DFT results

monoclinic PdNb2Se3S3 (space group Cm)
functional: optB88-vdW
remark: doubtful: it includes the strain energy of another functional's geometry
energy of mixing from PdNb2S6 and PdNb2Se6 in the C2/m structure: -3.279 meV/atom